Computed values

formula	space group	method	remark	result
stannite-type CuZn2InSe4	-	derived from a search for surface states (r²SCAN+rVV10)	may differ on a face or cut of like energy	semi-local surface gap normalised to the bulk value, E_g,surf/E_g,bulk 88 %
triclinic Li6Be3(BO3)4	P-1, No. 2	r²SCAN	-	ρ 2.37 g/cc; signed distance to the hull of all other phases (positive above) -5 meV per atom; E_coh per atom 5.82 eV atom⁻¹